{"compound": "Cs2Mo2O7", "space_group": "C2/m", "method": "r2SCAN+rVV10", "Bader partial charge averaged over Cs sites [e]": 0.91, "Bader partial charge averaged over Mo sites [e]": 2.68, "Bader partial charge averaged over O sites [e]": -1.02}
{"compound": "Sc2PdPtSb2", "space_group": "Pm", "method": "r2SCAN shifted to the HSE06 gap", "computed onset energy in excess of the band gap Eg [eV]": 0.82, "direct absorption onset at α = 10 μm⁻¹ [eV]": 1.56, "absorption coefficient at 589 nm from direct transitions [per μm]": 31, "ideal PCE at 0.5 μm absorber thickness (direct transitions only) [%]": 10.0}
{"compound": "orthorhombic GaHo", "space_group": "Cmcm", "method": "DFT-r2SCAN", "interband contribution to ε2 at 0.5 eV": 28, "interband contribution to ε2 at 0.75 eV": 28, "interband contribution to ε2 at 1 eV": 24, "interband contribution to ε2 at 1.25 eV": 19, "interband contribution to ε2 at 1.5 eV": 19, "interband contribution to ε2 at 2 eV": 15}
{"compound": "tetragonal CoGeRhV", "space_group": "I-4m2", "method": "DFT-r2SCAN", "volume [Å^3/atom]": 12.7}
{"compound": "trigonal Cl₆LiNpTl", "space_group": "P-31c", "method": "r2SCAN+rVV10", "energy above the hull (EAH) [meV atom⁻¹]": 16, "atomization energy per atom [eV/atom]": 3.84, "crystallographic density Dx [g/cm^3]": 4.14, "ΔEf with SOC [eV/atom]": -1.950}
{"compound": "tetragonal BaGeRh₂Sn", "space_group": "I4mm", "method": "DFT-r2SCAN", "ΔEf [eV/atom]": -0.74}
{"compound": "monoclinic Au₅Cu₂Sr₄", "space_group": "P2/m", "method": "DFT-r2SCAN", "Bader partial charge averaged over Sr sites [e]": 1.41, "Bader partial charge averaged over Cu sites [e]": -0.42, "Bader partial charge averaged over Au sites [e]": -0.96}
{"compound": "monoclinic Ce₂N₄PaU", "space_group": "P2/m", "method": "DFT-r2SCAN", "volume [Å^3/atom]": 15.7}
{"compound": "hexagonal ordered Mg₀.₅Zn₁.₅Cu", "space_group": "P6₃/mmc", "method": "DFT-r2SCAN", "average QTAIM atomic volume of Mg [Å³]": 5.6, "average QTAIM atomic volume of Cu [Å³]": 16.1, "average QTAIM atomic volume of Zn [Å³]": 15.3}
{"compound": "orthorhombic Cu₅GaSe₆", "space_group": "Fmm2", "method": "DFT-HSE06", "computed band gap Eg [eV]": 0.00}
{"compound": "triclinic C₉H₁₅N₅O₃", "space_group": "P-1", "method": "r2SCAN+rVV10", "stiffness coefficient c11 [GPa]": 19.3, "stiffness coefficient c12 [GPa]": 13.7, "stiffness coefficient c13 [GPa]": 10.8, "stiffness coefficient c22 [GPa]": 47.1, "stiffness coefficient c23 [GPa]": 11.5, "stiffness coefficient c33 [GPa]": 36.9}
{"compound": "monoclinic Al₃Sc₂Zr₃", "space_group": "Pm", "method": "DFT-r2SCAN", "volume [Å^3/atom]": 20.5}
{"compound": "orthorhombic ordered CoSb₀.₇₅As₀.₂₅", "space_group": "Pmm2", "method": "DFT-HSE06", "computed band gap Eg [eV]": 0.00}
{"compound": "orthorhombic Ag₂HgS₂Se₂Si", "space_group": "Fmm2", "method": "DFT-r2SCAN", "average QTAIM atomic volume of Ag [Å³]": 22.7, "average QTAIM atomic volume of Hg [Å³]": 26.3, "average QTAIM atomic volume of Si [Å³]": 7.4, "average QTAIM atomic volume of Se [Å³]": 30.1, "average QTAIM atomic volume of S [Å³]": 27.0}
{"compound": "orthorhombic B₂GaMg₂Ru₅", "space_group": "Pmc2₁", "method": "DFT-r2SCAN", "remark": "metallic, and in good metals electrons carry most of the heat", "ratio of bulk modulus to shear modulus": 2.40, "longitudinal sound velocity vL [km s⁻¹]": 6.08, "shear wave velocity [km s⁻¹]": 3.15, "mean sound velocity vm [km s⁻¹]": 3.52, "Debye temperature [K]": 448, "κ_min [W/mK]": 1.3}
{"compound": "trigonal BiMgO₆Te", "space_group": "P-31c", "method": "DFT-r2SCAN", "occupation n_5p per Te atom": 1.2, "EF-referenced center of mass of the occupied Te 5p partial DOS [eV]": -5.84, "occupation n_2p per O atom": 5.1, "EF-referenced center of mass of the occupied O 2p partial DOS [eV]": -3.04}
{"compound": "orthorhombic V₂Zn", "space_group": "Fmmm", "method": "DFT-r2SCAN", "occupation n_3d per V atom": 4.1, "EF-referenced center of mass of the occupied V 3d partial DOS [eV]": -1.56, "occupation n_3d per Zn atom": 9.9, "EF-referenced center of mass of the occupied Zn 3d partial DOS [eV]": -7.49}
{"compound": "monoclinic CaGeSe₂", "space_group": "P2₁/m", "method": "r2SCAN+rVV10 shifted to the HSE06 gap", "zero-frequency electronic refractive index": 3.32, "high-frequency relative permittivity": 11.0, "refractive index n (λ = 589 nm)": 4.04, "long-wavelength Δn": 0.528, "589 nm birefringence": 1.407, "direct absorption onset at α = 1 μm⁻¹ [eV]": 1.27}
{"compound": "Tm3FeSi3", "space_group": "C2/m", "method": "DFT-r2SCAN", "bulk resistivity times mean free path along the axis where the product is largest [×10⁻¹⁶ Ω m²]": 66.8}
{"compound": "orthorhombic PdSi₂Y", "space_group": "Cmcm", "method": "DFT-r2SCAN", "reflectance at 450 nm [%]": 46, "reflectance at 550 nm [%]": 51, "reflectance at 633 nm [%]": 52, "reflectance at 650 nm [%]": 52}
{"compound": "monoclinic B₁₀Ni₁₉Tb₃", "space_group": "C2/m", "method": "DFT-r2SCAN", "bulk resistivity times mean free path along the axis where the product is largest [×10⁻¹⁶ Ω m²]": 26.7}
{"compound": "HfCl4", "space_group": "P2/c", "method": "r2SCAN+rVV10", "ratio of bulk modulus to shear modulus": 1.64, "longitudinal sound velocity vL [km s⁻¹]": 2.50, "shear wave velocity [km s⁻¹]": 1.45, "mean sound velocity vm [km s⁻¹]": 1.61, "Debye temperature [K]": 160, "κ_min [W/mK]": 0.34}
{"compound": "monoclinic Cl₈Ga₂HfPb", "space_group": "P2/m", "method": "r2SCAN+rVV10", "Bader partial charge averaged over Pb sites [e]": 1.36, "Bader partial charge averaged over Ga sites [e]": 0.77, "Bader partial charge averaged over Hf sites [e]": 2.48, "Bader partial charge averaged over Cl sites [e]": -0.67}
{"compound": "tetragonal H₇Mg₂Na₃", "space_group": "I4/mmm", "method": "r2SCAN shifted to the HSE06 gap", "direct absorption onset at α = 1 μm⁻¹ [eV]": 4.52, "computed onset energy in excess of the band gap Eg [eV]": 0.31, "direct absorption onset at α = 10 μm⁻¹ [eV]": 5.69, "absorption coefficient at 589 nm from direct transitions [per μm]": 0.00, "ideal PCE at 0.5 μm absorber thickness (direct transitions only) [%]": 0.0}
{"compound": "SrCu2(BO3)2", "space_group": "I4/mcm", "method": "DFT-r2SCAN", "rate of change of the band gap with pressure [meV/GPa]": 8.0, "computed ∂Eg/∂(ln V) [eV]": -0.47, "computed volume deformation potential of the minimum direct band gap [eV]": -0.56, "log-log slope of magnetic moment versus volume": 0.03, "hydrostatic bulk modulus [GPa]": 58.7}
{"compound": "hexagonal CuPbY", "space_group": "P6₃mc", "method": "DFT-HSE06", "computed energy gap including spin-orbit interaction [eV]": 0.00}
{"compound": "hexagonal Au₂FeZr₆", "space_group": "P-62m", "method": "DFT-r2SCAN", "hydrostatic bulk modulus [GPa]": 110}
{"compound": "monoclinic FeNi", "space_group": "C2/m", "measured": "Fe0.5Ni0.5 (alloy, Fm-3m): saturation moment per atom = 1.56 μB (single crystal, 300 K, disordered, volume magnetization)", "method": "DFT-r2SCAN", "net spin moment [μ_B/atom]": 1.79}
{"compound": "monoclinic Co₂Te₃V", "space_group": "P2₁/m", "method": "r2SCAN+rVV10", "occupation n_5p per Te atom": 4.3, "EF-referenced center of mass of the occupied Te 5p partial DOS [eV]": -3.57}
{"compound": "monoclinic H₆O₆P₃Yb", "space_group": "C2/m", "method": "r2SCAN+rVV10", "energy above the hull (EAH) [meV atom⁻¹]": 62, "atomization energy per atom [eV/atom]": 4.29, "crystallographic density Dx [g/cm^3]": 3.15, "ΔEf with SOC [eV/atom]": -1.546}
{"compound": "tetragonal AgCuY₄", "space_group": "P4/mmm", "method": "DFT-r2SCAN", "ωp [eV]": 2.71, "r.m.s. Fermi speed [×10⁵ m/s]": 3.13, "λ × ρ0 [×10⁻¹⁶ Ω m²]": 24.6, "minimum plasma frequency [eV]": 1.58, "Drude plasma energy (maximum over directions) [eV]": 3.12, "resistivity scaling figure of merit ρλ for the best axis [×10⁻¹⁶ Ω m²]": 19.6}
{"compound": "orthorhombic AlBiO₄", "space_group": "Cmmm", "method": "r2SCAN shifted to the HSE06 gap", "computed onset energy in excess of the band gap Eg [eV]": 0.72, "direct absorption onset at α = 10 μm⁻¹ [eV]": 3.15, "absorption coefficient at 589 nm from direct transitions [per μm]": 0.15, "ideal PCE at 0.5 μm absorber thickness (direct transitions only) [%]": 12.5}